Computed values

amorphous In-Ga oxide (In:Ga = 2:1), O atom (neighbours Ga at 1.88 Å (which has 4 O), In at 2.09 Å (5 O), In at 2.13 Å (5 O); 2.59 Å from the defect) at an O vacancy (charge +2; the missing O was bonded to 4 In; nearest metals In at 2.1 Å, In at 2.2 Å, In at 2.4 Å, In at 2.7 Å and In at 3.2 Å)
functional: DFT (r2SCAN)
remark: such values missed their lab check; a learned potential made the glass
¹⁷O C_Q: 5.02 MHz
electric field gradient asymmetry parameter: 0.21

ZnTe, substitutional Co on the Zn site, total spin moment of 3 μB in the 0 charge state and 2 μB in the -1 charge state
functional: HISS
remark: such values missed their lab check
vertical luminescence energy for conduction-band electron capture, initial defect charge 0: 0.74 eV
vertical absorption energy for exciting an electron from the defect at charge -1 to the conduction band: 1.06 eV
vertical emission energy for radiative hole capture at charge state -1: 1.56 eV
Franck-Condon photoionization energy for hole release from charge 0: 1.88 eV

the aqueous equilibrium [Hf(OH)4(H2O)2] + C7H5NO4 ⇌ [Hf(C7H3NO4)(OH)2(H2O)2] + 2 H2O, ligand, in any protonation state: dipicolinate
functional: r2SCAN-D4/SMD//B3LYP-D4 with no outer waters
remark: not checked against measurements, and ωB97M-V/SMD's mean absolute error on binding constants is 9.3 log units
log K_eq at 25 °C: 18.4

CaO [Fm-3m], under [111] uniaxial tensile stress
functional: DFT (r2SCAN)
min. phonon freq. (15% tensile strain, small-supercell q-points, excl. Γ acoustic modes, imaginary if < 0): 2.19 THz
min. phonon freq. (17.5% tensile strain, small-supercell q-points, excl. Γ acoustic modes, imaginary if < 0): -0.30 THz

parallel bilayer of H-WTe2 on ZrS2 in AbC AbA stacking, atomic planes listed from the bottom, A/B/C for anions, layers strained to share one in-plane unit cell
functional: optB86b-vdW
remark: not checked against measurements; rough, as the gap is nearly or fully closed
VBM relative to the vacuum level above: -4.917 eV
E_CBM − E_vac (top side): -4.941 eV

gaseous MoCl3(NH2), name: amidotrichloromolybdenum
functional: binary-encounter-Bethe (BEB) theory on G0W0 levels//ωB97X-D3(BJ)
remark: not checked against measurements
peak total electron-impact ionisation cross-section: 18.3 Å²
electron impact energy at maximum σ_ion: 70 eV

rutile SnO2, pair made of substitutional Ga on the Sn site and substitutional Al on the Sn site, charge -1, spin 1/2, about Cs symmetry, nucleus: Al with 6 O at 1.87 to 2.09 Å, part of the defect, 2.09 Å from the atom with the most spin
functional: hybrid DFT (HSE06)
remark: the isotropic part lacks core polarization
aluminum-27 A-tensor principal value closest to zero: -11.3 MHz
intermediate-magnitude principal value of the ²⁷Al hyperfine tensor: -14.1 MHz
largest-magnitude principal component of A(²⁷Al): -14.3 MHz

amorphous Ga-Zn oxide (Ga:Zn = 1:1), Zn atom (bonded to 4 O; 3.32 Å from the defect) at interstitial H (charge -1; as H on metal; nearest metals Zn at 1.6 Å, Zn at 1.8 Å, Ga at 3.1 Å, Ga at 3.2 Å and Zn at 3.3 Å)
functional: DFT (r2SCAN)
remark: such values missed their lab check; a learned potential made the glass; usually not the lowest form at this charge
⁶⁷Zn quadrupole coupling C_Q (eQV_zz/h): 32.1 MHz
electric field gradient asymmetry parameter: 0.64